[r2SCAN+rVV10] ordered SnTe0.5S0.5 (R-3m): single-crystal elastic constant C11 = 92.9 GPa, single-crystal elastic constant C12 = 28.8 GPa, single-crystal elastic constant C13 = 39.3 GPa, single-crystal elastic constant C33 = 73.3 GPa, single-crystal elastic constant C44 = 49.8 GPa, single-crystal elastic constant C14 = 20.3 GPa
[r2SCAN+U] Sr3AgFe2O8 (Pmm2): single-crystal elastic constant C44 = 33.2 GPa, single-crystal elastic constant C55 = 80.5 GPa, single-crystal elastic constant C66 = 84.2 GPa
[r2SCAN+rVV10] CrLaTe3 (Pnma): single-crystal elastic constant C44 = 38.5 GPa, single-crystal elastic constant C55 = 33.7 GPa, single-crystal elastic constant C66 = 47.0 GPa
[DFT-r2SCAN] VTa2C3 (C2/m): single-crystal elastic constant C46 = 22.5 GPa
[DFT-r2SCAN] SrCa2F7 (Cm): single-crystal elastic constant C46 = -2.2 GPa
[DFT-r2SCAN] ZrRu2 (P63/mmc): single-crystal elastic constant C11 = 345 GPa, single-crystal elastic constant C12 = 205 GPa, single-crystal elastic constant C13 = 167 GPa, single-crystal elastic constant C33 = 333 GPa, single-crystal elastic constant C44 = 55.7 GPa
[r2SCAN+rVV10] Bi6SnCa2 (C2/m): single-crystal elastic constant C46 = -4.4 GPa
[DFT-r2SCAN] CuScSi2 (Cmcm): single-crystal elastic constant C44 = 63.3 GPa, single-crystal elastic constant C55 = 49.9 GPa, single-crystal elastic constant C66 = 72.1 GPa
[DFT-r2SCAN] MnMg4N4 (P-1): single-crystal elastic constant C24 = 16.8 GPa, single-crystal elastic constant C25 = -4.6 GPa, single-crystal elastic constant C26 = -2.5 GPa, single-crystal elastic constant C34 = -20.3 GPa, single-crystal elastic constant C35 = -13.8 GPa, single-crystal elastic constant C36 = 24.5 GPa
[DFT-r2SCAN] Sn2AuLa2 (C2/m): single-crystal elastic constant C11 = 116 GPa, single-crystal elastic constant C12 = 49.9 GPa, single-crystal elastic constant C13 = 33.3 GPa, single-crystal elastic constant C22 = 114 GPa, single-crystal elastic constant C23 = 52.4 GPa, single-crystal elastic constant C33 = 120 GPa
[DFT-r2SCAN] GaMgYGe2 (P3m1): single-crystal elastic constant C11 = 133 GPa, single-crystal elastic constant C12 = 39.2 GPa, single-crystal elastic constant C13 = 39.3 GPa, single-crystal elastic constant C33 = 118 GPa, single-crystal elastic constant C44 = 48.0 GPa, single-crystal elastic constant C14 = 6.0 GPa
[DFT-r2SCAN] rhombohedral Fe17Gd2: single-crystal elastic constant C11 = 227 GPa, single-crystal elastic constant C12 = 86.1 GPa, single-crystal elastic constant C13 = 88.4 GPa, single-crystal elastic constant C33 = 236 GPa, single-crystal elastic constant C44 = 76.8 GPa, single-crystal elastic constant C14 = -4.2 GPa
[DFT-r2SCAN] DyS (Fm-3m): single-crystal elastic constant C11 = 262 GPa, single-crystal elastic constant C12 = 28.3 GPa, single-crystal elastic constant C44 = 25.0 GPa
[DFT-r2SCAN] Ba3RuO7 (P4/mbm): single-crystal elastic constant C11 = 95.3 GPa, single-crystal elastic constant C12 = 75.5 GPa, single-crystal elastic constant C13 = 65.9 GPa, single-crystal elastic constant C33 = 161 GPa, single-crystal elastic constant C44 = 52.1 GPa, single-crystal elastic constant C66 = 44.2 GPa
[r2SCAN+rVV10] C9H11BO4 (P-1): single-crystal elastic constant C45 = -5.9 GPa, single-crystal elastic constant C46 = 6.8 GPa, single-crystal elastic constant C56 = -0.9 GPa
[DFT-r2SCAN] Ba13Ca2 (P-1): single-crystal elastic constant C45 = 0.0 GPa, single-crystal elastic constant C46 = 1.2 GPa, single-crystal elastic constant C56 = 0.6 GPa